DFT results

[r2SCAN+D3(BJ)] AsSeBr (P21/m): density = 4.858 g/cc, average nearest-neighbor distance = 2.598 Å, unit-cell edge length a = 6.374 Å, length of lattice vector b = 3.784 Å, cell length c = 6.628 Å, β (conventional cell) = 91.08 °
[DFT-PBEsol] CsRbThBaS4 (P2/m): lowest zone-centre optic mode frequency (negative when imaginary) = 44.52 cm⁻¹, average high-frequency dielectric constant = 4.623, long-wavelength index of refraction (isotropic average) = 2.150
[DFT-PBEsol] Ti6BP2 (P-62m): elastic tensor component C33 = 284.8 GPa, elastic tensor component C44 = 130.9 GPa, VRH Poisson's ratio = 0.221, longitudinal acoustic velocity (polycrystalline average) = 8.281 km/s, polycrystalline transverse sound velocity = 4.957 km/s, Debye temperature from elastic wave velocities = 683.8 K
[WC] TaAlSn intermetallic (Imma): polycrystalline transverse sound velocity = 2.410 km/s, Debye temperature from elastic wave velocities = 283.4 K